cyclo[CH2CH2CH2CH2CH2] adsorbed on Si-terminated CoSi2(111) by optB88-vdW//rev-vdW-DF2 (remark: the same calculation in rev-vdW-DF2 missed its lab check on binding energies) → Gibbs adsorption energy within the harmonic approximation at 200 °C and 10 Pa 0.65 eV, Gibbs adsorption energy within the harmonic approximation at 300 °C and 10 Pa 0.88 eV, Gibbs adsorption energy within the harmonic approximation at 400 °C and 10 Pa 1.10 eV
NO adsorbed on Mo(110) by RPBE//rev-vdW-DF2 (remark: the same calculation in rev-vdW-DF2 missed its lab check on binding energies) → Gibbs adsorption energy within the harmonic approximation at 200 °C and 10 Pa -1.74 eV, Gibbs adsorption energy within the harmonic approximation at 300 °C and 10 Pa -1.48 eV, Gibbs adsorption energy within the harmonic approximation at 400 °C and 10 Pa -1.23 eV
Ti(N(CH3)2)3Cp adsorbed on Si/Ti-terminated C54-TiSi2(131) (axes a < b < c) by optB88-vdW//rev-vdW-DF2 (remark: the same calculation in rev-vdW-DF2 missed its lab check on binding energies; some starts fell apart, so it may be short-lived) → Gibbs adsorption energy within the harmonic approximation at 200 °C and 10 Pa -0.59 eV, Gibbs adsorption energy within the harmonic approximation at 300 °C and 10 Pa -0.26 eV, Gibbs adsorption energy within the harmonic approximation at 400 °C and 10 Pa 0.05 eV
Sc(acac)3 adsorbed on Al/Sc-terminated Al3Sc(111), acac: acetylacetonate by r²SCAN+rVV10//rev-vdW-DF2 (remark: the same calculation in rev-vdW-DF2 missed its lab check on binding energies) → Gibbs adsorption energy within the harmonic approximation at 200 °C and 10 Pa -1.36 eV, Gibbs adsorption energy within the harmonic approximation at 300 °C and 10 Pa -0.98 eV, Gibbs adsorption energy within the harmonic approximation at 400 °C and 10 Pa -0.60 eV
HCl adsorbed on the Si-terminated (112) surface of tetragonal WSi2 by r²SCAN+rVV10//rev-vdW-DF2 (remark: the same calculation in rev-vdW-DF2 missed its lab check on binding energies) → Gibbs adsorption energy within the harmonic approximation at 200 °C and 10 Pa 0.68 eV, Gibbs adsorption energy within the harmonic approximation at 300 °C and 10 Pa 0.87 eV, Gibbs adsorption energy within the harmonic approximation at 400 °C and 10 Pa 1.06 eV
Al(Me-amd)(CH3)2 adsorbed on Ru(10-11), Me-amd: N,N'-dimethylacetamidinate by rev-vdW-DF2 (remark: this method missed its lab check on binding energies; some starts fell apart, so it may be short-lived) → Gibbs adsorption energy within the harmonic approximation at 200 °C and 10 Pa -1.36 eV, Gibbs adsorption energy within the harmonic approximation at 300 °C and 10 Pa -0.98 eV, Gibbs adsorption energy within the harmonic approximation at 400 °C and 10 Pa -0.61 eV
NO on Rh(211) by r²SCAN+rVV10//rev-vdW-DF2 (remark: the same calculation in rev-vdW-DF2 missed its lab check on binding energies; the slab's lower magnetic state isn't used) → Gibbs adsorption energy within the harmonic approximation at 200 °C and 10 Pa -1.73 eV, Gibbs adsorption energy within the harmonic approximation at 300 °C and 10 Pa -1.49 eV, Gibbs adsorption energy within the harmonic approximation at 400 °C and 10 Pa -1.25 eV
SiF3N(CH3)2 adsorbate on the Si termination of HfSi(210) (axis convention b < c < a) by r²SCAN+rVV10//rev-vdW-DF2 (remark: the same calculation in rev-vdW-DF2 missed its lab check on binding energies) → Gibbs adsorption energy within the harmonic approximation at 200 °C and 10 Pa 0.35 eV, Gibbs adsorption energy within the harmonic approximation at 300 °C and 10 Pa 0.63 eV, Gibbs adsorption energy within the harmonic approximation at 400 °C and 10 Pa 0.91 eV